Calculated properties

crystal & symmetry & case & method & result & measured \\
\hline
Th5Rh2 & C2/c & - & r2SCAN & ratio of the second-largest to the largest principal plasma energy 0.88; solar absorption efficiency of a flat surface 30 %; daylight transmittance at a film thickness of 200 nm 0.00 %; localized surface plasmon resonance quality factor −ε$_{1}$/ε$_{2}$ at 555 nm 0.62; R at 555 nm 67 %; reflectance contrast between polarisations at 555 nm 4 points & - \\
AgInTe$_{4}$Zn$_{2}$ & I$\bar{4}$2m & - & full matrix elements in PBEsol, on HSE06's bands & full-matrix-element hole mobility 210 cm²/(V s) & - \\
AlW & P4/nmm & (001) surface & r2SCAN & E$_{surf}$ 1.31 J/m2 & - \\
CaYSi2 & Pmmn & - & r2SCAN+rVV10 & ΔE$_{f}$ -0.77 eV per atom & - \\
In$_{5}$NaS$_{8}$ & R$\bar{3}$m & - & r2SCAN+rVV10 & bulk modulus K 72 GPa & - \\
kagome-staircase Ni$_{3}$O$_{8}$V$_{2}$ & - & - & HSE06, on the structure from r2SCAN+U & optical dielectric constant 4.71 & - \\
spinel Al$_{5}$CuS$_{8}$ & - & - & r2SCAN+rVV10 & density 3.09 g/cm³; energy above the convex hull of competing phases -18 meV atom⁻¹; cohesive energy of the solid 4.58 eV per atom & Cu0.5Al2.5S4 (alloy, spinel, Fd-3m): density = 3.06 g/cm³ (X-ray density) \\
BN$_{2}$Zr$_{4}$ & C2/m & - & linear response in r2SCAN & electron-phonon coupling strength 0.42 & - \\
AlGa$_{3}$Se$_{4}$ & P6$_{3}$mc & - & derived from AMSET without the carriers' screening of phonons (r2SCAN's bands fitted to HSE06's, with spin-orbit coupling), and from the phonons' Boltzmann equation (r2SCAN+rVV10) & p-type zT_max at 600 K with κ$_{lat}$ extrapolated from 300 K 0.053 & - \\
double perovskite O$_{6}$RuSr$_{2}$Tm & - & - & r2SCAN & ΔE$_{f}$ -2.79 eV per atom & - \\
Ba$_{3}$ScTe$_{5}$ & P6$_{3}$/mcm & - & HSE06 with spin-orbit coupling & abs(E$_{node}$ − E$_{F}$) for the nearest Weyl or Dirac node (HSE06) 1.39 eV; k-space distance between the Weyl points nearest E$_{F}$ (HSE06) 0.00 Å⁻¹; log₁₀ of the HSE06 free-electron density n (cm⁻³) at room temperature 21.2; smallest band gap on a k-space sphere around the Weyl or Dirac node closest to the Fermi level (HSE06) 0.083 eV; distance between the Fermi level and the nearest Dirac point by HSE06 1.39 eV & - \\
Hf$_{2}$PbZr & Cmcm & (110) surface & r2SCAN & E$_{surf}$ 1.33 J/m2 & - \\